Computed values

We ran r2SCAN shifted to the HSE06 gap on Sr2RhTaO6 (strontium rhodium tantalum oxide) in No. 87 and found that its refractive index at long wavelengths is 2.21, its electronic permittivity is 4.86, its refractive index at 589 nm is 2.27, its birefringence at long wavelengths is 0.002, its birefringence at 589 nm is 0.008 and its Abbe number is 24.
When BiZn2ScO6 (bismuth zinc scandium oxide) in No. 146 is calculated with r2SCAN shifted to the HSE06 gap, the refractive index at long wavelengths is 2.13, the electronic permittivity is 4.55, the refractive index at 589 nm is 2.22, the birefringence at long wavelengths is 0.048, the birefringence at 589 nm is 0.051 and the Abbe number is 16.
When Mn3Ni2O24P6V in No. 1 is calculated with r2SCAN+U shifted to the HSE06 gap, the refractive index at long wavelengths is 1.94, the electronic permittivity is 3.78, the refractive index at 589 nm is 2.12, the birefringence at long wavelengths is 0.067, the birefringence at 589 nm is 0.233 and the onset of direct absorption at 1 per μm is 2.39 eV.
We ran r2SCAN+U shifted to the HSE06 gap on Fe17InO24 (iron indium oxide) in No. 44 and found that its refractive index at long wavelengths is 2.42, its electronic permittivity is 5.84, its refractive index at 589 nm is 2.20, its birefringence at long wavelengths is 0.130, its birefringence at 589 nm is 0.218 and its onset of direct absorption at 1 per μm is 1.37 eV.
When ErHO5S in No. 14 is calculated with r2SCAN shifted to the HSE06 gap, the refractive index at long wavelengths is 1.70, the electronic permittivity is 2.89, the refractive index at 589 nm is 1.71, the birefringence at long wavelengths is 0.012, the birefringence at 589 nm is 0.013 and the Abbe number is 76.
When Na2PbSnF6 in R3 is calculated with r2SCAN shifted to the HSE06 gap, the refractive index at long wavelengths is 1.67, the electronic permittivity is 2.78, the refractive index at 589 nm is 1.70, the birefringence at long wavelengths is 0.003, the birefringence at 589 nm is 0.006 and the Abbe number is 28.
We ran r2SCAN+U+rVV10 shifted to the HSE06 gap on K3MnBr5 (potassium manganese bromide) in No. 140 and found that its refractive index at long wavelengths is 1.72, its electronic permittivity is 2.97, its refractive index at 589 nm is 1.76, its birefringence at long wavelengths is 0.015, its birefringence at 589 nm is 0.017 and its Abbe number is 33.
When Ra2CoNbO6 (radium cobalt niobium oxide) in No. 139 is calculated with r2SCAN+U shifted to the HSE06 gap, the refractive index at long wavelengths is 2.33, the electronic permittivity is 5.42, the refractive index at 589 nm is 2.52, the birefringence at long wavelengths is 0.194, the birefringence at 589 nm is 0.388 and the onset of direct absorption at 1 per μm is 2.54 eV.
When Cl3SbSr3 in No. 221 is calculated with r2SCAN+rVV10 shifted to the HSE06 gap, the refractive index at long wavelengths is 2.01, the electronic permittivity is 4.06, the refractive index at 589 nm is 2.22, the onset of direct absorption at 1 per μm is 2.41 eV, the computed onset above band gap is 0.00 eV and the onset of direct absorption at 10 per μm is 2.79 eV.
When Ba5O11Sb2 in No. 15 is calculated with r2SCAN shifted to the HSE06 gap, the refractive index at long wavelengths is 1.89, the electronic permittivity is 3.56, the refractive index at 589 nm is 1.92, the birefringence at long wavelengths is 0.038, the birefringence at 589 nm is 0.040 and the Abbe number is 44.
When C12H10Cl3N2Sb in No. 2 is calculated with r2SCAN+rVV10 shifted to the HSE06 gap, the refractive index at long wavelengths is 1.99, the electronic permittivity is 3.97, the refractive index at 589 nm is 2.12, the birefringence at long wavelengths is 0.492, the birefringence at 589 nm is 0.680 and the onset of direct absorption at 1 per μm is 2.75 eV.
When CuC3N2H4Cl3 in No. 2 is calculated with r2SCAN+rVV10 shifted to the HSE06 gap, the refractive index at long wavelengths is 1.87, the electronic permittivity is 3.49, the refractive index at 589 nm is 1.95, the birefringence at long wavelengths is 0.415, the birefringence at 589 nm is 0.517 and the Abbe number is 9.2.
We ran r2SCAN+rVV10 shifted to the HSE06 gap on CsGeS3Y in No. 11 and found that its refractive index at long wavelengths is 2.41, its electronic permittivity is 5.83, its refractive index at 589 nm is 2.70, its birefringence at long wavelengths is 0.386, its birefringence at 589 nm is 0.753 and its onset of direct absorption at 1 per μm is 1.89 eV.
When MgO8PbS2 in No. 12 is calculated with r2SCAN shifted to the HSE06 gap, the refractive index at long wavelengths is 1.70, the electronic permittivity is 2.90, the refractive index at 589 nm is 1.72, the birefringence at long wavelengths is 0.033, the birefringence at 589 nm is 0.033 and the Abbe number is 54.
We ran r2SCAN+rVV10 shifted to the HSE06 gap on Br9Fr3Sb2 in No. 164 and found that its refractive index at long wavelengths is 2.19, its electronic permittivity is 4.79, its refractive index at 589 nm is 2.43, its birefringence at long wavelengths is 0.005, its birefringence at 589 nm is 0.010 and its onset of direct absorption at 1 per μm is 2.47 eV.
When ordered Na1.5Li0.5MnO3 in No. 12 is calculated with r2SCAN+U shifted to the HSE06 gap, the refractive index at long wavelengths is 2.11, the electronic permittivity is 4.45, the refractive index at 589 nm is 2.20, the birefringence at long wavelengths is 0.190, the birefringence at 589 nm is 0.226 and the Abbe number is 16.
When C4H6CuO5 in No. 31 is calculated with r2SCAN+rVV10 shifted to the HSE06 gap, the refractive index at long wavelengths is 1.63, the electronic permittivity is 2.66, the refractive index at 589 nm is 1.65, the birefringence at long wavelengths is 0.053, the birefringence at 589 nm is 0.059 and the Abbe number is 49.
When ordered Sr0.75Ca0.25Br2 in No. 166 is calculated with r2SCAN+rVV10 shifted to the HSE06 gap, the refractive index at long wavelengths is 1.75, the electronic permittivity is 3.05, the refractive index at 589 nm is 1.78, the birefringence at long wavelengths is 0.030, the birefringence at 589 nm is 0.031 and the Abbe number is 35.
When Ba2CaMoO6 (barium calcium molybdenum oxide) in No. 12 is calculated with r2SCAN shifted to the HSE06 gap, the refractive index at long wavelengths is 2.14, the electronic permittivity is 4.59, the refractive index at 589 nm is 2.22, the birefringence at long wavelengths is 0.007, the birefringence at 589 nm is 0.007 and the Abbe number is 18.
We ran r2SCAN shifted to the HSE06 gap on GeNa2OS2 in No. 36 and found that its refractive index at long wavelengths is 1.87, its electronic permittivity is 3.50, its refractive index at 589 nm is 1.92, its birefringence at long wavelengths is 0.199, its birefringence at 589 nm is 0.228 and its Abbe number is 23.
When Tl3CePu2S6 (thallium cerium plutonium sulfide) in No. 12 is calculated with r2SCAN+rVV10 shifted to the HSE06 gap, the refractive index at long wavelengths is 2.43, the electronic permittivity is 5.92, the refractive index at 589 nm is 2.57, the birefringence at long wavelengths is 0.095, the birefringence at 589 nm is 0.176 and the onset of direct absorption at 1 per μm is 2.35 eV.
We ran r2SCAN+rVV10 shifted to the HSE06 gap on C8H10Br3Cu2NO2 in No. 2 and found that its refractive index at long wavelengths is 1.89, its electronic permittivity is 3.56, its refractive index at 589 nm is 1.92, its birefringence at long wavelengths is 0.185, its birefringence at 589 nm is 0.205 and its onset of direct absorption at 1 per μm is 1.40 eV.
When F6Rb2SbTl in No. 146 is calculated with r2SCAN shifted to the HSE06 gap, the refractive index at long wavelengths is 1.63, the electronic permittivity is 2.67, the refractive index at 589 nm is 1.66, the birefringence at long wavelengths is 0.024, the birefringence at 589 nm is 0.029 and the Abbe number is 31.
When UVCl6 (uranium vanadium chloride) in No. 12 is calculated with r2SCAN+U+rVV10 shifted to the HSE06 gap, the refractive index at long wavelengths is 1.93, the electronic permittivity is 3.74, the refractive index at 589 nm is 2.09, the birefringence at long wavelengths is 0.237, the birefringence at 589 nm is 0.522 and the onset of direct absorption at 1 per μm is 2.33 eV.